Simulation summary

Formula	Symmetry	Method	Formation energy [eV per atom]
Na2PbNiF6	C2/m	r²SCAN+U	-2.59
Ba4P2Se	I4_1/amd	r²SCAN+rVV10	-1.50
Ba3CuRu2O9	C2/m	DFT-r2SCAN	-1.99
Ti2MnFe	P4/mmm	DFT-r2SCAN	-0.16
Mn5ZnGa2	I4/mmm	DFT-r2SCAN	-0.14
BaScOsO6	P312	DFT-r2SCAN	-2.33
Sc3PS2	Immm	DFT-r2SCAN	-2.02
BaMg2As2	I4/mmm	r²SCAN+rVV10	-1.12
V5Mn4Rh	P4/mmm	DFT-r2SCAN	-0.24
Nd3Pt4	R-3	DFT-r2SCAN	-1.19
Na3SbO(PO4)2	P2_12_12_1	DFT-r2SCAN	-2.23
Mg2Ag6Sn	C2/m	DFT-r2SCAN	-0.10